1. thallium monosulfide (space group Pnma, orthorhombic): r2SCAN theoretical density 6.57 g/cm³, E_compound − E_competing phases 47 meV atom⁻¹, E_coh 2.81 eV/atom [experimental value: TlS (tetragonal, I4/mcm): density 7.61 g/cm³]
2. Li2CoF5 (space group C2/c, monoclinic): r2SCAN theoretical density 3.42 g/cm³, E_compound − E_competing phases 8 meV atom⁻¹, E_coh 4.22 eV/atom
3. potassium hypochromate (space group I-42m, tetragonal): PBE formation energy -1.83 eV/atom
4. La2B3C5 (space group Amm2, orthorhombic): r2SCAN volume per atom 11.4 Å³/atom
5. BaIn4 (space group I4/mmm, tetragonal): r2SCAN formation energy -0.51 eV/atom
6. Cu2GaSe2Br (space group I-4m2, tetragonal): r²SCAN+rVV10 theoretical density 5.52 g/cm³, E_compound − E_competing phases 33 meV atom⁻¹, E_coh 3.50 eV/atom
7. indium(III) selenide (space group R3m, rhombohedral): r2SCAN theoretical density 5.47 g/cm³, E_compound − E_competing phases -20 meV atom⁻¹, E_coh 3.16 eV/atom [experimental value: In2Se3 (hexagonal): density 5.8 g/cm³ (298 K); In2Se3 (phase not stated): cohesive energy 3.05 eV per atom (heats of formation)]
8. Os4Al13 (space group C2/m, monoclinic): r2SCAN formation energy -0.50 eV/atom
9. copper thiochromite (space group Cm, monoclinic): PBE formation energy -0.42 eV/atom
10. sodium calcium orthosilicate (space group P2_1/m, monoclinic): r2SCAN theoretical band gap 4.82 eV
11. copper(II) chromate (space group Cmcm, orthorhombic): r²SCAN+rVV10 theoretical density 4.36 g/cm³, E_coh 4.68 eV/atom
12. Ta3MoN4 (space group P-6m2): PBE magnetic moment 0.00 μ_B/atom